compound, system, method, remark, result
a-In–Ga–Zn–O with cation ratio In:Ga:Zn = 1:1:4, "Zn atom (bonded to 4 O; to 5 O without the defect; 2.61 Å from the defect) at an O vacancy holding one H (charge +1; as H on metal; the missing O was bonded to 1 In, 1 Ga and 2 Zn; nearest metals Ga at 1.9 Å, Zn at 2.0 Å, In at 2.5 Å, Zn at 2.6 Å and Zn at 3.3 Å)", HSE06 on r2SCAN geometries, such values missed their lab check; a learned potential made the glass, quadrupole coupling C_Q of ⁶⁷Zn -19.1 MHz
amorphous InGaZnO4 (cooled at 270 K/ps), "Zn atom (bonded to 4 O; 3.85 Å from the defect) at an O vacancy holding one H (charge +1; as H on metal; the missing O was bonded to 2 In and 1 Ga; nearest metals Ga at 1.5 Å, In at 2.2 Å, In at 2.7 Å, Ga at 3.5 Å and Ga at 3.6 Å)", HSE06 on r2SCAN geometries, "such values missed their lab check; a learned potential made the glass; the sign means little, as η is near 1", quadrupole coupling C_Q of ⁶⁷Zn 13.1 MHz
a-In–Ga–Zn–O with cation ratio In:Ga:Zn = 2:1:3, "Zn atom (bonded to 5 O; 3.66 Å from the defect) at an O vacancy holding one H (charge -1; as H on metal; the missing O was bonded to 2 In and 2 Zn; nearest metals Zn at 1.9 Å, In at 1.9 Å, Zn at 2.3 Å, In at 2.6 Å and Zn at 3.7 Å)", HSE06 on r2SCAN geometries, "such values missed their lab check; a learned potential made the glass; it may ionize in a larger cell; metals trap two of the electrons, and in HSE06 such forms are almost never as stable as charge +1", quadrupole coupling C_Q of ⁶⁷Zn 15.0 MHz
a-In–Ga–Zn–O with cation ratio In:Ga:Zn = 3:1:2, "Zn atom (bonded to 4 O; 2.34 Å from the defect) at interstitial H (charge -1; as H on metal; nearest metals In at 1.8 Å, Ga at 2.2 Å, Zn at 2.3 Å, In at 3.1 Å and In at 3.3 Å)", HSE06 on r2SCAN geometries, such values missed their lab check; a learned potential made the glass; usually not the lowest form at this charge, quadrupole coupling C_Q of ⁶⁷Zn 13.9 MHz
amorphous In-Zn oxide (In:Zn = 1:5), "Zn atom (bonded to 4 O; 2.57 Å from the defect) at interstitial H (charge +1; as a hydroxyl; nearest metals Zn at 2.4 Å, Zn at 2.4 Å, Zn at 2.6 Å, Zn at 2.7 Å and Zn at 2.7 Å)", r2SCAN, such values missed their lab check; a learned potential made the glass, quadrupole coupling C_Q of ⁶⁷Zn -15.8 MHz; field-gradient asymmetry η 0.29
a-In–Ga–Zn–O with cation ratio In:Ga:Zn = 4:2:3, "Zn atom (bonded to 4 O; 3.52 Å from the defect) at an O vacancy holding two H (charge 0; as two H on metals; the missing O was bonded to 3 In and 1 Zn; nearest metals Zn at 2.1 Å, In at 2.2 Å, In at 2.3 Å, In at 2.5 Å and Zn at 3.1 Å)", r2SCAN, such values missed their lab check; a learned potential made the glass, quadrupole coupling C_Q of ⁶⁷Zn -20.7 MHz; field-gradient asymmetry η 0.33
a-GaZnO (Ga:Zn = 5:1), "Zn atom (bonded to 4 O at 1.90 to 1.98 Å), defect-free, melt-quenched sample 1", r2SCAN, such values missed their lab check; a learned potential made the glass, quadrupole coupling C_Q of ⁶⁷Zn -12.9 MHz; field-gradient asymmetry η 0.64
a-In–Ga–Zn–O with cation ratio In:Ga:Zn = 1:3:6, "Zn atom (bonded to 5 O; 3.75 Å from the defect) at an O vacancy holding two H (charge +2; as one H on metal and a hydroxyl; the missing O was bonded to 1 Ga and 3 Zn; nearest metals Ga at 1.7 Å, Zn at 2.0 Å, Zn at 2.1 Å, Zn at 2.4 Å and Ga at 3.3 Å)", HSE06 on r2SCAN geometries, such values missed their lab check; a learned potential made the glass; includes a lasting rearrangement of the glass, quadrupole coupling C_Q of ⁶⁷Zn 23.8 MHz
a-GaZnO (Ga:Zn = 1:5), "Zn atom (bonded to 4 O; 3.49 Å from the defect) at an O vacancy holding one H (charge +1; as H on metal; the missing O was bonded to 1 Ga and 3 Zn; nearest metals Zn at 1.5 Å, Zn at 2.1 Å, Zn at 2.1 Å, Ga at 2.4 Å and Zn at 3.4 Å)", r2SCAN, such values missed their lab check; a learned potential made the glass, quadrupole coupling C_Q of ⁶⁷Zn 26.1 MHz; field-gradient asymmetry η 0.43
amorphous In-Ga-Zn oxide (In:Ga:Zn = 1:1:2), "Zn atom (bonded to 4 O; 3.07 Å from the defect) at an O vacancy holding one H (charge -1; as H on metal; the missing O was bonded to 2 Ga and 1 Zn; nearest metals In at 1.8 Å, Zn at 2.1 Å, Ga at 2.7 Å, In at 3.0 Å and Ga at 3.1 Å)", HSE06 on r2SCAN geometries, "such values missed their lab check; a learned potential made the glass; it may ionize in a larger cell; metals trap two of the electrons, and in HSE06 such forms are almost never as stable as charge +1", quadrupole coupling C_Q of ⁶⁷Zn -19.4 MHz
a-In–Ga–Zn–O with cation ratio In:Ga:Zn = 3:1:1, "Zn atom (bonded to 4 O at 1.91 to 2.12 Å), defect-free, melt-quenched sample 4", r2SCAN with semicore states, such values missed their lab check; a learned potential made the glass, quadrupole coupling C_Q of ⁶⁷Zn 25.3 MHz
a-In–Ga–Zn–O with cation ratio In:Ga:Zn = 2:2:1, "Zn atom (bonded to 5 O; 3.58 Å from the defect) at interstitial H (charge -1; as a hydroxyl; nearest metals Zn at 2.5 Å, In at 2.6 Å, In at 2.6 Å, Zn at 2.9 Å and Ga at 3.0 Å)", LAK on r2SCAN geometries, "such values missed their lab check; a learned potential made the glass; metals trap two of the electrons, and in HSE06 such forms are almost never as stable as charge +1; includes a lasting rearrangement of the glass; the sign means little, as η is near 1", quadrupole coupling C_Q of ⁶⁷Zn -20.1 MHz